Calculated properties

crystal & symmetry & theory & calculated electronic band gap [eV] \\
\hline
La$_2$ZnPtO$_6$ & R-3, no. 148 & HSE06 & 3.53 \\